Relaxed structures from a DFT study of interstitial V at the 90° Shockley partial in Si (Fd-3m)

They can include metastable forms and reference structures, such as a clean host or a free molecule. Learned potentials proposed many of the starting structures, and made any amorphous part.

The defect in the dipole's cell (Si576V, charge -3, net moment 4 μB), relaxed in r2SCAN:
577
Lattice="18.8433 -18.9121 -0.0004 21.0148 18.9121 -0.0003 0 0 15.3992" pbc="T T T"
Si 16.442 -12.999 0.03
Si 23.079 -12.989 0.038
Si 18.659 -12.206 0.029
Si 25.252 -12.153 0.036
Si 11.921 -9.851 0.019
Si 7.478 -6.65 0.037
Si 9.707 -5.781 0.037
Si 30.668 3.45 0.023
Si 30.695 5.844 0.013
Si 32.943 6.66 0.028
Si 26.251 9.067 -0.002
Si 28.491 9.862 0.019
Si 15.171 12.159 0.021
Si 21.755 12.214 0.026
Si 17.342 12.997 0.026
Si 23.97 13.005 0.034
Si 21.001 -16.15 0.079
Si 16.536 -15.359 0.061
Si 9.7 -3.364 0.057
Si 31.838 -3.082 0.073
Si 5.07 -2.743 0.086
Si 37.932 -0.396 0.135
Si 35.339 2.736 0.073
Si 8.643 2.892 0.119
Si 4.335 3.57 0.085
Si 17.246 15.349 0.065
Si 23.874 15.364 0.068
Si 19.42 16.16 0.071
Si 4.733 -0.388 0.221
Si 2.478 0.403 0.152
Si 35.666 0.384 0.18
Si 31.409 -0.874 0.495
Si 9.102 0.612 0.495
Si 11.359 0.612 1.465
Si 29.045 -0.482 1.588
Si 15.75 -0.4 1.728
Si 13.15 -3.475 1.834
Si 26.459 -3.545 1.839
Si 28.674 -2.81 1.804
Si 15.448 -2.744 1.838
Si 22.124 -2.731 1.848
Si 22.367 -0.379 1.814
Si 18.003 0.389 1.792
Si 24.603 0.424 1.793
Si 18.285 2.737 1.837
Si 11.773 2.899 1.797
Si 13.987 3.588 1.821
Si 15.296 -12.228 1.95
Si 15.279 -9.853 1.922
Si 21.944 -9.837 1.921
Si 28.515 -9.796 1.877
Si 17.512 -9.063 1.916
Si 10.808 -9.025 1.947
Si 24.141 -9.022 1.915
Si 30.732 -6.783 1.874
Si 17.549 -6.699 1.883
Si 24.166 -6.674 1.883
Si 13.082 -5.855 1.881
Si 19.781 -5.903 1.88
Si 26.374 -5.892 1.866
Si 19.892 -3.544 1.85
Si 24.935 2.765 1.861
Si 27.224 3.51 1.889
Si 20.515 3.551 1.852
Si 14.051 5.929 1.856
Si 20.63 5.909 1.879
Si 27.313 5.882 1.898
Si 16.26 6.693 1.874
Si 22.86 6.708 1.889
Si 9.684 6.799 1.87
Si 16.283 9.036 1.906
Si 29.604 9.036 1.945
Si 22.898 9.07 1.917
Si 11.9 9.812 1.876
Si 18.477 9.85 1.915
Si 25.129 9.858 1.927
Si 18.442 12.205 1.948
Si 17.683 -16.146 1.993
Si 19.882 -15.349 1.995
Si 13.065 -13.046 1.96
Si 19.78 -12.993 1.958
Si 21.979 -12.193 1.957
Si 10.825 -6.62 1.951
Si 32.928 -6.02 1.97
Si 6.321 -5.879 1.967
Si 32.888 -3.699 2.041
Si 6.252 -3.506 1.999
Si 34.999 -2.768 2.003
Si 8.471 -2.641 2.015
Si 31.891 2.603 1.961
Si 5.435 2.769 2.019
Si 34.133 3.485 1.973
Si 7.565 3.661 2.031
Si 7.505 5.993 1.967
Si 29.575 6.631 1.954
Si 25.109 12.227 1.955
Si 20.639 13.004 1.955
Si 20.537 15.36 1.989
Si 22.733 16.155 1.998
Si 1.403 -0.397 2.066
Si 34.614 -0.42 2.135
Si 39.009 0.406 2.053
Si 5.806 0.42 2.165
Si 32.299 0.251 2.31
Si 8.084 -0.302 2.357
Si 12.386 -0.302 3.457
Si 27.959 0.328 3.541
Si 14.675 0.397 3.631
Si 29.639 -3.725 3.748
Si 19.072 -0.404 3.728
Si 25.692 -0.381 3.687
Si 21.312 0.413 3.745
Si 14.996 2.743 3.74
Si 10.77 3.751 3.746
Si 18.629 -9.844 3.845
Si 25.221 -9.817 3.844
Si 14.159 -9.054 3.843
Si 20.845 -9.047 3.841
Si 27.418 -9.04 3.804
Si 14.193 -6.673 3.81
Si 20.877 -6.689 3.809
Si 27.419 -6.718 3.791
Si 29.636 -6.034 3.785
Si 16.445 -5.906 3.804
Si 23.09 -5.88 3.805
Si 16.549 -3.544 3.769
Si 23.196 -3.524 3.774
Si 18.807 -2.754 3.773
Si 25.416 -2.73 3.758
Si 12.031 -2.645 3.752
Si 28.357 2.661 3.784
Si 21.595 2.763 3.779
Si 17.219 3.529 3.764
Si 23.847 3.561 3.79
Si 17.326 5.885 3.795
Si 23.962 5.921 3.813
Si 10.776 6.058 3.785
Si 12.995 6.737 3.786
Si 19.538 6.697 3.807
Si 26.213 6.695 3.828
Si 12.997 9.059 3.804
Si 19.573 9.055 3.836
Si 15.203 9.812 3.84
Si 21.786 9.855 3.845
Si 21.003 -16.149 3.926
Si 16.535 -15.356 3.907
Si 16.444 -12.996 3.879
Si 23.08 -12.988 3.887
Si 18.661 -12.204 3.877
Si 25.253 -12.152 3.885
Si 11.921 -9.857 3.869
Si 7.478 -6.649 3.888
Si 9.707 -5.781 3.887
Si 9.7 -3.364 3.908
Si 31.777 -2.89 3.948
Si 5.072 -2.743 3.934
Si 35.334 2.745 3.915
Si 30.697 3.355 3.879
Si 4.337 3.571 3.933
Si 30.706 5.778 3.874
Si 32.934 6.654 3.881
Si 26.251 9.071 3.852
Si 28.492 9.864 3.872
Si 15.178 12.14 3.886
Si 21.756 12.214 3.874
Si 17.344 12.995 3.879
Si 23.971 13.006 3.883
Si 17.251 15.349 3.922
Si 23.877 15.364 3.916
Si 19.425 16.159 3.921
Si 37.948 -0.395 3.985
Si 2.485 0.405 3.992
Si 35.69 0.392 4.035
Si 8.64 2.892 3.97
Si 4.737 -0.388 4.065
Si 31.297 -0.612 4.317
Si 9.098 0.612 4.347
Si 11.354 0.611 5.316
Si 29.053 -0.589 5.367
Si 15.75 -0.4 5.58
Si 18.004 0.388 5.647
Si 24.652 0.416 5.635
Si 11.771 2.898 5.648
Si 28.516 -9.792 5.728
Si 30.73 -6.773 5.722
Si 17.554 -6.693 5.733
Si 24.161 -6.682 5.733
Si 13.083 -5.855 5.731
Si 19.786 -5.898 5.731
Si 26.368 -5.908 5.716
Si 26.433 -3.568 5.689
Si 13.15 -3.475 5.685
Si 19.899 -3.54 5.702
Si 28.651 -2.88 5.665
Si 15.449 -2.745 5.689
Si 22.133 -2.729 5.699
Si 22.401 -0.379 5.662
Si 18.283 2.736 5.689
Si 24.958 2.76 5.704
Si 27.255 3.494 5.714
Si 13.985 3.589 5.671
Si 20.513 3.552 5.705
Si 14.05 5.929 5.708
Si 20.629 5.91 5.73
Si 27.328 5.871 5.744
Si 16.261 6.686 5.725
Si 22.859 6.71 5.741
Si 9.684 6.802 5.721
Si 11.899 9.82 5.725
Si 17.688 -16.142 5.838
Si 19.885 -15.347 5.842
Si 13.083 -13.024 5.809
Si 19.782 -12.991 5.807
Si 15.309 -12.213 5.8
Si 21.98 -12.194 5.806
Si 15.287 -9.843 5.772
Si 21.943 -9.839 5.77
Si 17.518 -9.056 5.766
Si 10.809 -9.025 5.796
Si 24.139 -9.027 5.765
Si 10.826 -6.62 5.801
Si 32.919 -5.989 5.801
Si 6.32 -5.876 5.817
Si 6.25 -3.504 5.849
Si 31.948 2.646 5.833
Si 34.167 3.515 5.834
Si 7.504 5.994 5.817
Si 29.589 6.626 5.791
Si 16.287 9.025 5.757
Si 29.607 9.032 5.794
Si 22.898 9.071 5.768
Si 18.479 9.848 5.764
Si 25.127 9.862 5.778
Si 18.447 12.202 5.797
Si 25.108 12.23 5.806
Si 20.643 13.003 5.804
Si 20.545 15.358 5.837
Si 22.739 16.156 5.846
Si 32.865 -3.658 5.854
Si 34.993 -2.762 5.851
Si 8.47 -2.64 5.865
Si 1.422 -0.395 5.909
Si 39.04 0.413 5.891
Si 5.432 2.77 5.87
Si 7.563 3.662 5.882
Si 34.636 -0.411 5.982
Si 5.799 0.42 6.016
Si 32.356 0.309 6.145
Si 8.079 -0.302 6.208
Si 12.382 -0.302 7.306
Si 28.081 0.3 7.413
Si 25.768 -0.379 7.525
Si 14.671 0.397 7.48
Si 27.422 -6.714 7.646
Si 29.64 -6.029 7.642
Si 29.652 -3.721 7.618
Si 16.553 -3.542 7.619
Si 23.207 -3.518 7.627
Si 18.813 -2.752 7.625
Si 25.43 -2.722 7.614
Si 12.029 -2.646 7.602
Si 19.087 -0.402 7.577
Si 21.336 0.411 7.592
Si 14.995 2.742 7.589
Si 28.388 2.657 7.62
Si 21.605 2.762 7.625
Si 17.217 3.529 7.615
Si 23.86 3.557 7.632
Si 10.77 3.753 7.596
Si 17.326 5.883 7.647
Si 10.776 6.06 7.635
Si 12.994 6.744 7.636
Si 16.453 -12.989 7.729
Si 23.079 -12.988 7.738
Si 18.668 -12.199 7.728
Si 25.253 -12.151 7.737
Si 11.925 -9.852 7.719
Si 18.634 -9.839 7.696
Si 25.222 -9.816 7.695
Si 14.163 -9.05 7.693
Si 20.849 -9.042 7.692
Si 27.419 -9.036 7.656
Si 14.195 -6.67 7.661
Si 20.883 -6.684 7.66
Si 7.477 -6.649 7.736
Si 16.448 -5.903 7.655
Si 23.097 -5.875 7.656
Si 9.707 -5.781 7.737
Si 30.721 3.378 7.729
Si 30.713 5.793 7.724
Si 23.967 5.918 7.66
Si 19.537 6.698 7.657
Si 26.218 6.69 7.669
Si 32.942 6.662 7.73
Si 12.995 9.067 7.654
Si 19.572 9.056 7.687
Si 26.253 9.068 7.698
Si 15.202 9.819 7.679
Si 21.785 9.857 7.696
Si 28.492 9.865 7.717
Si 15.176 12.148 7.712
Si 21.756 12.216 7.726
Si 17.346 12.994 7.724
Si 23.97 13.008 7.735
Si 20.997 -16.149 7.778
Si 16.552 -15.348 7.759
Si 9.699 -3.364 7.757
Si 31.795 -2.884 7.785
Si 5.071 -2.742 7.785
Si 37.986 -0.39 7.816
Si 2.477 0.405 7.849
Si 35.36 2.757 7.765
Si 8.64 2.894 7.82
Si 4.333 3.571 7.785
Si 17.257 15.346 7.76
Si 23.875 15.367 7.768
Si 19.431 16.16 7.763
Si 4.731 -0.387 7.92
Si 35.753 0.409 7.853
Si 31.347 -0.599 8.106
Si 9.097 0.613 8.197
Si 11.353 0.611 9.166
Si 29.145 -0.56 9.313
Si 15.75 -0.4 9.426
Si 13.15 -3.474 9.534
Si 26.455 -3.55 9.546
Si 28.673 -2.849 9.531
Si 15.448 -2.744 9.537
Si 22.433 -0.378 9.508
Si 18.005 0.388 9.489
Si 24.7 0.409 9.48
Si 18.285 2.737 9.537
Si 24.967 2.757 9.548
Si 11.771 2.898 9.497
Si 27.261 3.492 9.545
Si 13.984 3.589 9.52
Si 20.515 3.551 9.549
Si 15.29 -9.839 9.622
Si 21.945 -9.836 9.622
Si 28.516 -9.79 9.579
Si 17.521 -9.053 9.617
Si 10.81 -9.024 9.646
Si 24.141 -9.022 9.616
Si 30.729 -6.763 9.582
Si 17.558 -6.69 9.584
Si 24.168 -6.675 9.585
Si 32.928 -6.004 9.637
Si 13.082 -5.854 9.581
Si 19.79 -5.896 9.582
Si 26.374 -5.894 9.569
Si 19.906 -3.537 9.553
Si 22.143 -2.726 9.552
Si 14.05 5.93 9.555
Si 20.63 5.91 9.578
Si 27.33 5.87 9.585
Si 29.587 6.636 9.635
Si 16.26 6.691 9.573
Si 22.86 6.709 9.586
Si 9.684 6.803 9.571
Si 16.284 9.033 9.601
Si 29.605 9.038 9.641
Si 22.898 9.071 9.616
Si 11.898 9.827 9.58
Si 18.477 9.851 9.614
Si 25.128 9.859 9.625
Si 18.443 12.205 9.647
Si 17.682 -16.143 9.697
Si 19.881 -15.348 9.699
Si 13.09 -13.02 9.658
Si 19.782 -12.991 9.66
Si 15.314 -12.209 9.65
Si 21.98 -12.192 9.658
Si 10.826 -6.619 9.651
Si 6.32 -5.876 9.666
Si 32.888 -3.684 9.674
Si 6.25 -3.504 9.7
Si 35.006 -2.765 9.685
Si 8.469 -2.64 9.715
Si 31.968 2.648 9.664
Si 5.433 2.77 9.72
Si 34.176 3.522 9.68
Si 7.563 3.663 9.732
Si 7.504 5.995 9.668
Si 25.108 12.229 9.654
Si 20.64 13.006 9.654
Si 20.54 15.362 9.687
Si 22.735 16.158 9.698
Si 1.409 -0.394 9.77
Si 34.712 -0.406 9.781
Si 39.019 0.41 9.758
Si 32.479 0.323 9.87
Si 5.799 0.421 9.868
Si 8.079 -0.302 10.059
Si 12.385 -0.301 11.155
Si 28.085 0.322 11.319
Si 14.674 0.397 11.328
Si 19.084 -0.403 11.417
Si 25.777 -0.364 11.407
Si 21.33 0.411 11.424
Si 14.997 2.743 11.438
Si 10.77 3.752 11.446
Si 18.633 -9.841 11.546
Si 25.224 -9.813 11.545
Si 14.161 -9.052 11.543
Si 20.849 -9.042 11.542
Si 27.42 -9.032 11.507
Si 14.194 -6.672 11.51
Si 20.885 -6.683 11.511
Si 27.425 -6.708 11.497
Si 29.635 -6.005 11.501
Si 16.446 -5.904 11.504
Si 23.1 -5.87 11.507
Si 29.663 -3.691 11.484
Si 16.551 -3.543 11.467
Si 23.219 -3.513 11.482
Si 18.809 -2.752 11.471
Si 25.444 -2.71 11.472
Si 12.03 -2.644 11.451
Si 28.369 2.671 11.464
Si 21.603 2.761 11.47
Si 30.697 3.377 11.546
Si 17.219 3.532 11.463
Si 23.856 3.558 11.471
Si 17.326 5.888 11.495
Si 23.965 5.918 11.506
Si 10.777 6.058 11.484
Si 12.995 6.74 11.485
Si 19.538 6.698 11.506
Si 26.216 6.689 11.512
Si 12.997 9.062 11.501
Si 19.572 9.056 11.535
Si 26.252 9.067 11.545
Si 15.203 9.817 11.53
Si 21.785 9.856 11.544
Si 21.001 -16.149 11.63
Si 16.534 -15.355 11.618
Si 16.447 -12.995 11.581
Si 23.08 -12.987 11.589
Si 18.663 -12.202 11.58
Si 25.253 -12.149 11.587
Si 11.924 -9.856 11.569
Si 7.476 -6.647 11.586
Si 9.706 -5.78 11.586
Si 9.699 -3.363 11.607
Si 31.823 -2.896 11.583
Si 5.07 -2.743 11.636
Si 35.334 2.745 11.626
Si 4.335 3.572 11.636
Si 30.708 5.791 11.558
Si 32.938 6.656 11.577
Si 28.49 9.868 11.565
Si 15.177 12.145 11.559
Si 21.755 12.216 11.575
Si 17.343 12.999 11.576
Si 23.969 13.006 11.584
Si 17.251 15.353 11.61
Si 23.873 15.365 11.618
Si 19.425 16.162 11.618
Si 31.373 -0.61 11.707
Si 37.951 -0.391 11.69
Si 2.477 0.405 11.703
Si 35.696 0.393 11.735
Si 8.64 2.892 11.669
Si 4.731 -0.388 11.771
Si 9.099 0.612 12.046
Si 11.356 0.611 13.015
Si 29.257 -0.417 13.211
Si 15.752 -0.399 13.274
Si 18.007 0.389 13.336
Si 24.633 0.421 13.309
Si 11.772 2.898 13.346
Si 28.516 -9.794 13.426
Si 30.728 -6.776 13.422
Si 17.551 -6.698 13.433
Si 24.181 -6.66 13.435
Si 13.082 -5.854 13.43
Si 19.783 -5.901 13.43
Si 26.391 -5.868 13.419
Si 13.15 -3.474 13.383
Si 19.896 -3.542 13.4
Si 26.504 -3.513 13.397
Si 15.448 -2.744 13.386
Si 22.128 -2.728 13.396
Si 28.723 -2.739 13.393
Si 22.387 -0.377 13.355
Si 18.286 2.738 13.385
Si 24.945 2.763 13.396
Si 27.236 3.497 13.382
Si 13.986 3.588 13.37
Si 20.517 3.551 13.398
Si 14.051 5.929 13.405
Si 20.631 5.909 13.427
Si 27.316 5.873 13.437
Si 16.26 6.693 13.425
Si 22.86 6.708 13.435
Si 9.684 6.8 13.42
Si 11.899 9.817 13.425
Si 17.686 -16.144 13.545
Si 19.884 -15.347 13.547
Si 13.066 -13.049 13.508
Si 19.783 -12.99 13.509
Si 15.297 -12.228 13.5
Si 21.982 -12.189 13.508
Si 15.28 -9.853 13.472
Si 21.949 -9.831 13.471
Si 17.512 -9.062 13.466
Si 10.808 -9.024 13.493
Si 24.147 -9.012 13.466
Si 10.825 -6.619 13.5
Si 32.925 -6.011 13.485
Si 6.32 -5.878 13.517
Si 32.896 -3.688 13.488
Si 6.25 -3.505 13.55
Si 35.002 -2.755 13.543
Si 31.891 2.609 13.473
Si 7.504 5.993 13.517
Si 29.574 6.636 13.467
Si 16.283 9.036 13.455
Si 29.603 9.04 13.489
Si 22.898 9.07 13.465
Si 18.477 9.851 13.464
Si 25.128 9.857 13.475
Si 18.442 12.205 13.496
Si 25.108 12.227 13.504
Si 20.639 13.005 13.505
Si 20.536 15.36 13.539
Si 22.732 16.155 13.549
Si 8.47 -2.64 13.565
Si 1.407 -0.397 13.622
Si 39.016 0.408 13.612
Si 5.434 2.769 13.57
Si 34.13 3.479 13.551
Si 7.564 3.661 13.582
Si 34.588 -0.409 13.668
Si 32.277 0.245 13.654
Si 5.8 0.42 13.717
Si 8.081 -0.302 13.908
Si 12.388 -0.302 15.004
Si 27.869 0.327 15.123
V 30.33 0.986 15.132
Si 25.631 -0.385 15.25
Si 14.677 0.397 15.178
Si 27.415 -6.722 15.343
Si 29.63 -6.044 15.342
Si 29.637 -3.736 15.309
Si 16.549 -3.544 15.317
Si 23.194 -3.526 15.324
Si 18.806 -2.753 15.321
Si 25.416 -2.737 15.309
Si 12.031 -2.645 15.301
Si 19.074 -0.403 15.271
Si 21.313 0.414 15.282
Si 14.998 2.743 15.288
Si 28.279 2.704 15.344
Si 21.6 2.763 15.324
Si 17.22 3.531 15.313
Si 23.853 3.561 15.328
Si 10.772 3.752 15.295
Si 17.326 5.886 15.345
Si 10.778 6.059 15.333
Si 12.997 6.738 15.334
Si 18.628 -9.846 15.395
Si 25.22 -9.818 15.394
Si 14.159 -9.054 15.392
Si 20.844 -9.047 15.391
Si 27.416 -9.043 15.354
Si 14.193 -6.673 15.359
Si 20.877 -6.69 15.359
Si 16.444 -5.906 15.353
Si 23.09 -5.88 15.354
Si 23.963 5.92 15.359
Si 19.539 6.698 15.356
Si 26.213 6.69 15.368
Si 12.998 9.06 15.35
Si 19.572 9.056 15.385
Si 15.2 9.826 15.384
Si 21.786 9.855 15.394
